Simulation summary

formula	system	method	remark	core-level Ni 2p3/2 binding energy (from the Fermi level, calibrated to one measured line) [eV]
bare NiSi(010), in the setting Pnma, whose b is the shortest axis	surface Ni atom (bonded to 6 Si, and to Ru of the adsorbate; 1.3 Å below the adsorbate-free surface's top heavy atom) beside intact adsorbed Ru(EtCp)2, coverage 0.44 per nm²	r2SCAN ΔSCF on r2SCAN+rVV10 geometries	its lab check passed, but had no case like this; the thin slab distorts; the surface is metastable, as it has a lower form; partly dissociated, with a bond stretched by over 18%; its calibration, in a metal, may not carry over	853.39
clean Ni(111)	surface Ni atom (bonded to 9 Ni, and to Ti of the adsorbate; level with the adsorbate-free surface's top heavy atom; one of 2 alike) beside the adsorbed product of the step Ti(NMe2)4 → Ti(NMe2)3* + NMe2*, θ = 1.20 nm⁻²	PBEsol ΔSCF on r2SCAN+rVV10 geometries	its lab check passed, but had no case like this; its calibration, in a metal, may not carry over; the product may have lower forms; about the mean of a spin-split line	851.83